compound; space group; case; method; remark; result; measured
TaWMo2C4 (tantalum tungsten molybdenum carbide); P3m1, trigonal; (11-20) slab, 4.4 Å film; r2SCAN; -; "mean distance to the nearest neighbour 2.076 Å; distance between the film's outermost nuclei 2.840 Å; shortest distance between two atoms 2.022 Å"; -
Cu2Se3Te; Cc, monoclinic; -; r2SCAN; -; hole mass (harmonic mean over directions) 0.839 m_e; -
Ba2Au3Sn4Ge; P-4m2; neutral Ba vacancy, 30-atom cell, from the pure elements; PBEsol; -; defect formation energy 3.5 eV; -
Hf2In5; -; (100) film, about 10 Å thick, with Mg for the outermost In; r2SCAN; -; calculated band gap 0.0 eV; -
BaMgNa2O8P2; P-3, trigonal; N_O defect (5-fold site), 1 in 24; r2SCAN; -; substitution energy 5.6 eV; -
La6Ni2In2SbS13; P3; -; B1WC; "not the ground state; doubtful"; calculated widest gap near the Fermi level 0.643 eV; -
Mn2Bi3; R-3c; -; PBEsol+DMFT; -; "largest lasting moment of a d shell in the paramagnet 3.447 μB; largest instantaneous moment of a d shell 3.601 μB"; -
Al3N2P; Cm; neutral N vacancy (site 4 of 4), 36-atom cell, from the pure elements; r2SCAN+rVV10; doubtful: it includes the strain energy of another functional's geometry; defect formation energy 4.7 eV; -
TiVCl6 (titanium vanadium chloride); C2/m, monoclinic; -; r2SCAN+D3(BJ); -; largest spin moment on one atom 2.240 μB; -
AuIn8 intermetallic; I4/mmm, tetragonal; (100) slab, 9.8 Å film; HISS; -; calculated band gap 0.0 eV; -
Mg3ZnGa4 intermetallic; P-1, triclinic; Zn_Ga (q = 0) defect, 32-atom cell, from the pure elements; PET-MAD-S 1.6 (machine-learned potential); -; defect formation energy -0.1 eV; -
lithium niobite (LiNbO2); -; Co_Nb defect, 12.5% Co; r2SCAN; -; "lattice constant a 2.896 Å; lattice constant c 10.39 Å; mean distance from the doped site to its 6 nearest neighbours 2.135 Å; change in volume per atom -0.941 %"; -
HgRhF6 (mercury rhodium fluoride); R-3, rhombohedral; -; PBEsol+DMFT; -; "largest lasting moment of a d shell in the paramagnet 0.908 μB; largest instantaneous moment of a d shell 1.345 μB"; -
MoCr4 intermetallic; I4/m, tetragonal; (110) slab, 9.1 Å film; r2SCAN+rVV10; -; work function 4.0 eV; -
BaCaPb intermetallic; P4/nmm, tetragonal; (101) slab, 8.9 Å film; r2SCAN+rVV10; doubtful: the gap is so narrow that the bands may be crossed or inverted; calculated smallest direct gap 0.269 eV; -
Li2Ba2ZrS5 (lithium barium zirconium sulfide); C2/m, monoclinic; (010) slab, 6.0 Å film; r2SCAN+rVV10; -; surface energy 0.9 J/m²; -
AgCrTiS4 (silver chromium titanium sulfide); P2, monoclinic; V_S (q = 0) defect (next to 2 Ag, 1 Cr and 2 Ti), 28-atom cell, from the pure elements; r2SCAN; -; defect formation energy 2.2 eV; -
Sr2Pd4CuGe3; C222; Au substituting for Pd (site 2 of 3), 1 in 12; HSE06; -; density of states within about 0.4 eV of the Fermi level 0.385 states/eV per atom; -
CSi7; Cm, monoclinic; -; WC; -; density of states within about 0.4 eV of the Fermi level 0.095 states/eV per atom; -
Al5As2P2Sb; Cm, monoclinic; (010) slab, 6.0 Å film; HSE12s; doubtful: it includes the strain energy of another functional's geometry; surface energy 0.9 J/m²; -
In2O3 (indium oxide); C2/m, monoclinic; (001) slab, 19.8 Å film; HSE06@PBE; -; electron affinity 5.5 eV; In2O3 (Ia-3): electron affinity 4.5 eV
B3NdO6; C2/c, monoclinic; -; BEEF-vdW; doubtful: it includes the strain energy of another functional's geometry; energy of formation -2.7 eV per atom; -
La2Sc2BiSb (lanthanum scandium bismuth antimonide); I4mm, tetragonal; (100) slab, 4.5 Å film; AM05; -; work function 2.5 eV; -
WNi9Sn2 intermetallic; P4/mmm, tetragonal; Cd_Sn defect, 1 in 8; r2SCAN; -; density of states within about 0.4 eV of the Fermi level 0.719 states/eV per atom; -
Pt7Sn3; C2/m; (100) surface, 15.2 Å film; PBEsol; -; work function 4.5 eV; -
YCoC (yttrium cobalt carbide); P4_2/mmc, tetragonal; O_C defect, 1 in 8; PBEsol; -; "density of states within about 0.4 eV of the Fermi level 0.668 states/eV per atom; largest spin moment on one atom 0.000 μB"; -
Sc3CoIn2 intermetallic; P4/mmm, tetragonal; V_Sc (q = 0) defect (12-fold site), 24-atom cell; r2SCAN+rVV10; doubtful; density of states within about 0.4 eV of the Fermi level 0.416 states/eV per atom; -
MnFe2Ni3 intermetallic; C2/m, monoclinic; -; r2SCAN; -; volume 12 Å³ per atom; -
Sc3S2 (scandium sulfide); R-3c, rhombohedral; (0001) slab, 5.8 Å film; SevenNet-0 (machine-learned potential); doubtful; surface energy 0.8 J/m²; -
C8Si4Ta3Zr; P1, triclinic; -; optPBE-vdW; doubtful: it includes the strain energy of another functional's geometry; energy of formation 0.0 eV per atom; -
CaSn2Sb; P4/mmm; neutral Sn interstitial, 32-atom cell; PBEsol; -; density of states within about 0.4 eV of the Fermi level 0.456 states/eV per atom; -
ZnTe; P6422; Rh substituting for Zn, 1 in 12; BEEF-vdW; -; "net spin moment of the cell 0.993 μB; largest spin moment on one atom 0.539 μB"; -